Computed values

Ag2Al [C2/c] by DFT-PBEsol → average distance from the Al site to its 12 nearest neighbors 2.833 Å
InAl [C2/m] by DFT-PBEsol → average distance from the Al site to its 12 nearest neighbors 3.109 Å